First-principles data

tetragonal SrCuGaSi₂ (No. 119)
functional: DFT-r2SCAN
450 nm reflectance: 55 %
550 nm reflectance: 54 %
633 nm reflectance: 46 %
650 nm reflectance: 46 %

orthorhombic Mo₂RhIr (No. 25)
functional: DFT-r2SCAN
450 nm reflectance: 63 %
550 nm reflectance: 60 %
633 nm reflectance: 56 %
650 nm reflectance: 56 %

LaSc4Al5 (P4/mmm)
functional: DFT-r2SCAN
450 nm reflectance: 59 %
550 nm reflectance: 59 %
633 nm reflectance: 60 %
650 nm reflectance: 60 %

ScHfZnGa (P4mm)
functional: DFT-r2SCAN
450 nm reflectance: 54 %
550 nm reflectance: 59 %
633 nm reflectance: 62 %
650 nm reflectance: 62 %

hexagonal Sc₂Ni₃Zn (No. 194)
functional: DFT-r2SCAN
450 nm reflectance: 56 %
550 nm reflectance: 63 %
633 nm reflectance: 69 %
650 nm reflectance: 69 %

BaSr2Au4 (I-42d)
functional: DFT-r2SCAN
450 nm reflectance: 32 %
550 nm reflectance: 25 %
633 nm reflectance: 25 %
650 nm reflectance: 29 %

orthorhombic LaAuSi₂ (No. 63)
functional: DFT-r2SCAN
450 nm reflectance: 54 %
550 nm reflectance: 54 %
633 nm reflectance: 52 %
650 nm reflectance: 53 %

orthorhombic ordered Hf₀.₂₅Ti₀.₇₅N (No. 65)
functional: DFT-r2SCAN
450 nm reflectance: 27 %
550 nm reflectance: 76 %
633 nm reflectance: 86 %
650 nm reflectance: 87 %

ScTiW2C3 (Cm)
functional: DFT-r2SCAN
450 nm reflectance: 47 %
550 nm reflectance: 50 %
633 nm reflectance: 49 %
650 nm reflectance: 48 %

orthorhombic TaRu₃ (No. 62)
functional: DFT-r2SCAN
450 nm reflectance: 65 %
550 nm reflectance: 65 %
633 nm reflectance: 65 %
650 nm reflectance: 65 %

tetragonal Hf₂VRu₅B₂ (No. 127)
functional: DFT-r2SCAN
450 nm reflectance: 56 %
550 nm reflectance: 55 %
633 nm reflectance: 58 %
650 nm reflectance: 58 %

cubic TaMn (No. 221)
functional: DFT-r2SCAN
450 nm reflectance: 60 %
550 nm reflectance: 59 %
633 nm reflectance: 58 %
650 nm reflectance: 58 %

hexagonal BaAuP (No. 194)
functional: r2SCAN+rVV10
450 nm reflectance: 36 %
550 nm reflectance: 45 %
633 nm reflectance: 39 %
650 nm reflectance: 39 %

Ba3Ni3Ga8 (Immm)
functional: DFT-r2SCAN
450 nm reflectance: 47 %
550 nm reflectance: 52 %
633 nm reflectance: 55 %
650 nm reflectance: 55 %

tetragonal Sr₂Ag₃ZnSn₄ (No. 115)
functional: DFT-r2SCAN
450 nm reflectance: 50 %
550 nm reflectance: 47 %
633 nm reflectance: 43 %
650 nm reflectance: 45 %

orthorhombic Y₃Ni₄ (No. 63)
functional: DFT-r2SCAN
450 nm reflectance: 54 %
550 nm reflectance: 57 %
633 nm reflectance: 58 %
650 nm reflectance: 58 %

orthorhombic TiPd₂Pt₃ (No. 65)
functional: DFT-r2SCAN
450 nm reflectance: 66 %
550 nm reflectance: 66 %
633 nm reflectance: 65 %
650 nm reflectance: 64 %

tetragonal Ti₄WRh₃ (No. 123)
functional: DFT-r2SCAN
450 nm reflectance: 47 %
550 nm reflectance: 53 %
633 nm reflectance: 56 %
650 nm reflectance: 57 %

orthorhombic La₂Zn₂Ge₃ (No. 63)
functional: DFT-r2SCAN
450 nm reflectance: 51 %
550 nm reflectance: 53 %
633 nm reflectance: 52 %
650 nm reflectance: 52 %

trigonal Bi₂InO₆ (No. 150)
functional: DFT-r2SCAN
450 nm reflectance: 19 %
550 nm reflectance: 15 %
633 nm reflectance: 23 %
650 nm reflectance: 24 %

tetragonal Co₂NiPdN (No. 123)
functional: DFT-r2SCAN
450 nm reflectance: 44 %
550 nm reflectance: 51 %
633 nm reflectance: 54 %
650 nm reflectance: 53 %

ScPtP (Pnma)
functional: DFT-r2SCAN
450 nm reflectance: 48 %
550 nm reflectance: 49 %
633 nm reflectance: 50 %
650 nm reflectance: 49 %

tetragonal Li₄CaIn₈ (No. 139)
functional: DFT-r2SCAN
450 nm reflectance: 73 %
550 nm reflectance: 71 %
633 nm reflectance: 72 %
650 nm reflectance: 72 %

orthorhombic Sr₂Zn₂Bi₃ (No. 63)
functional: r2SCAN+rVV10
450 nm reflectance: 52 %
550 nm reflectance: 50 %
633 nm reflectance: 50 %
650 nm reflectance: 50 %